DFT results

r²SCAN run on Al3B3N3SbP2 (P31m), +1.5% (0001) biaxial strain, out-of-plane dimension fixed finished: E_onset (α = 10 μm⁻¹) = 2.789 eV, reflectivity R(λ = 589 nm) = 26.30 %, 589 nm refractive index = 3.103, extinction coefficient at 589 nm = 0.075, 193 nm refractive index = 2.660, extinction coefficient at 193 nm = 1.529
MACE-MPA-0+D3(BJ) (machine-learned potential) run on Hf2Zr2Se7Te (Pm), uniaxial [100] strain of -0.75% finished: volume = 24.9 Å³/atom
HSE06 run on LuNi2 Laves phase finished: wavenumber of the lowest-lying optical phonon at the Brillouin zone centre (negative if imaginary) = 106.6 cm-1
r2SCANh run on Na2SnBrI3 (I4mm), under an applied pressure of 3 GPa finished: theoretical VBM–CBM gap = 1.10 eV